First-principles data

1. SnCuAc3O7 [P63, no. 173]: r2SCAN D_calc 8.28 g/cm³, E_coh 5.87 eV atom⁻¹
2. AlNa2BS4 [C2/c, no. 15]: r2SCAN+rVV10 D_calc 2.33 g/cm³, energy relative to competing phases 28 meV per atom, E_coh 4.21 eV atom⁻¹